Si(001)-2×1 with H termination, reaction GeH3SiH3(g) + H* → SiH3* + GeH4(g) (exchange with a surface group; the molecule's Si atom gives one of its own H atoms to the leaving group, and takes the surface's) at a surface Ge atom next to Si, calculated in a cell of 2.36 square nanometers
functional: r²SCAN+rVV10
remark: not checked against measurements
adsorption energy prior to reaction (negative values indicate binding): -0.36 eV
overall reaction energy ΔE (isolated reactants → isolated products): -0.27 eV
relative energy of the adsorbed product state before desorption (separated reactants = 0): -0.42 eV
desorption energy of the gas-phase product: 0.15 eV

reaction Ni(CH2CHCH2)(Cp)* → Ni(CH2CHCH)(Cp)* + H* on Ni/Si-terminated NiSi(111) precovered with 7.8 Ni per nm², 1.16 nm² of surface per periodic cell
functional: RPBE//rev-vdW-DF2
remark: the barrier may be far too high, as the path may not begin at the reactant's lowest pose
transition-state energy referenced to the vapor-phase reactant: -0.73 eV

unsupported 6-cation-layer ZrO$_{2}$ (001) slab cleaved from the monoclinic P21/c phase, 2×1 cell, bare, 2 Sm_Zr + 1 V_O per 54 Å² cell, dopants in the second cation layer
functional: r²SCAN on r²SCAN+rVV10 geometries
remark: the same calculation in r2SCAN+rVV10 missed its lab check; includes a lasting rearrangement of the host; the doped film is only metastable with the dopants in the middle; includes a rearrangement of a face with the dopants in the middle
segregation energy from the film center, negative if favorable: -0.535 eV per Sm

WC (tungsten carbide) (P$\bar{6}$m2), vacancy-mediated migration of Fe, substitutional on the W site, paired with V_W
functional: r²SCAN
remark: this method missed its lab check
diffusion activation energy at constant vacancy concentration: 3.28 eV

sinoite (disilicon dinitride oxide), $\mathrm{N_{O}}$-$\mathrm{Al_{Si}}$ pair, most stable geometry for each charge state
functional: DD-r²SCAN
remark: not checked against measurements
Ω$_{rel}$ at q = 0: 10.3 Å3

the reaction CH3OH* + O* → CH3O* + OH* on Ru(0001) precovered with 9.8 O per nm², 1.02 nm² cell
functional: harmonic transition-state theory on RPBE//rev-vdW-DF2
log₁₀(k$_{1}$/s⁻¹), forward step, per site with θ = 1 for each adsorbed reactant, T = 200 °C: 8.7
log₁₀(k$_{1}$/s⁻¹), forward step, per site with θ = 1 for each adsorbed reactant, T = 300 °C: 9.4
log₁₀(k$_{1}$/s⁻¹), forward step, per site with θ = 1 for each adsorbed reactant, T = 400 °C: 9.9
base-10 logarithm of the per-site reverse rate constant in s⁻¹ at 300 °C and unit coverages: 11.7

Ni$_{3}$Al (trinickel aluminide) (Pm$\bar{3}$m), $\mathrm{Br_{i}}$ diffusion, via kick-out of Ni by Br, p(HBr) = p(H$_{2}$) = 1 bar, assuming the dilute limit and no compound formation
functional: r²SCAN + harmonic transition-state theory
remark: not checked against measurements; run without spin, though r2SCAN would give the crystal moments; the small cell strains the interstitial, raising its energy; the small cell strains the saddle, raising its energy
log10 permeability in atoms/(m·s) at 100 °C: -79.4
log10 permeability in atoms/(m·s) at 400 °C: -36.5
log10 permeability in atoms/(m·s) at 800 °C: -16.6

fluorinated m-HfO$_{2}$(001) with 7.6 bridging F/nm², surface Hf atom (bonded to 4 O and 2 F, and to O of the adsorbate; 1.0 Å below the adsorbate-free surface's top heavy atom) beside intact adsorbed acetic acid, coverage 0.95 × 10¹⁴ cm⁻²
functional: HSE06 ΔSCF on r²SCAN+rVV10 geometries
remark: its lab check passed, but had no case like this; one of several forms of this termination; the surface is metastable, as it has a lower form; less sure for a transition metal in a compound
Hf 4f7/2 binding energy shift relative to the substrate peak: 0.31 eV

alpha-alumina (R$\bar{3}$c), $\mathrm{Cl_{O}}$-$\mathrm{C_{O}}$ pair, charge 0, spin 1/2, about C1 symmetry, nucleus: Al with 3 O at 1.76 to 1.87 Å, 1 C at 1.97 Å and 1 Cl at 2.19 Å, 1.97 Å from the atom with the most spin
functional: HSE06
quadrupole coupling constant C$_{Q}$(²⁷Al): 11.5 MHz
quadrupolar asymmetry parameter η$_{Q}$: 0.59
local spin population from Voronoi analysis: 0.023 electrons
net s-electron spin within the atom's projector augmented-wave sphere: 0.004 electrons
site-projected net spin of p character (PAW sphere): 0.007 electrons
N$_{d}$↑ − N$_{d}$↓ in the atom's PAW sphere: 0.006 electrons

rutile titanium dioxide (P4$_{2}$/mnm), point defect $\mathrm{Sr_{Ti}}$
functional: HSE06
Sr displacement from the ideal lattice site, charge state 0: 0.56 Å

a-SiO$_{2}$ carrying 1.4 free OH nm⁻², ligand transfer O* + Hacnac → O-H* + acnac* (acnac = 4-iminopent-2-en-2-olate), which hands acnac to a top Si atom (originally bonded to 4 O), simulation cell with a 1.45 nm² cross-section parallel to the surface
functional: HSE06-D3(BJ)//r²SCAN+rVV10
remark: not checked against measurements; a higher saddle may lie on the way; another Si also takes a fifth neighbour, which the equation doesn't show; one patch of a glass that a learned potential made; the barrier may be largely the molecule's release from another site; the site is in a strained three-membered ring; the surface is metastable, as it has a lower form
energy barrier from the adsorbed state: 2.08 eV
transition state energy with respect to the separated reactants: -0.19 eV
transition-state energy relative to the final state, E$_{TS}$ − E$_{FS}$: 1.01 eV

bixbyite yttrium oxide, $\mathrm{Si_{i}}$ diffusion, path: the lowest for long-range travel, charge 0
functional: PBEsol
remark: not checked against measurements
diffusion energy barrier: 1.24 eV

antipolar Pbca phase of ZrO$_{2}$ with In substituted on 6.25% of the cation sites and 1.56% of the O sites vacant for charge compensation, epitaxially strained to the (111) plane of the polar phase at 0% biaxial strain, in its own lowest-energy orientation, single Zr$_{30}$In$_{2}$O$_{63}$ SQS
functional: r²SCAN+rVV10
ECN of In: 6.3
mean interatomic distance from In to its bonded neighbors: 2.186 Å
ECN of Zr: 6.8
mean interatomic distance from Zr to its bonded neighbors: 2.149 Å
ECN of O: 3.4
mean interatomic distance from O to its bonded neighbors: 2.149 Å

zinc-blende CdTe (F-43m), interstitial Ag
functional: HSE06 + a hydrogenic model with r²SCAN's band mass
remark: a lower state may be missing; spin-orbit coupling matters here, and is left out; less sure for a partly filled d or f shell; this method missed its lab check
E(0/1+) - E$_{VBM}$: 1.56 eV
E$_{CBM}$ - E(0/1+): 0.01 eV

bare (001)-oriented monoclinic ZrO$_{2}$ surface, ordered monolayer of the sulfonic acid C8H18O3S (R-SO3H → RSO3* + H*, R = octyl, H* on a surface anion), molecules packed at 3.73 per nm², 1 to a cell
functional: BEEF-vdW on rev-vdW-DF2 geometries
remark: this kind of calculation missed its lab check; such changes were mostly too negative; the surface may rebuild to a lower form
work function change upon coating (vacuum level shift, no band bending): -0.88 eV

Zn2SnO4 (P4122) with Ta on 12.5% of the Sn sites (1.5×10²¹ cm⁻³), periodic array of neutral dopants, at the undoped r2SCAN lattice, no spin-orbit coupling
functional: TASK on r²SCAN geometries
remark: the same calculation in HSE06 missed its lab check
optical effective mass along the c axis (undoped host, rigid bands, same electron concentration): 0.482 m_e
optical effective mass for E ⊥ c (pure host, rigid bands, equal electron count): 0.489 m_e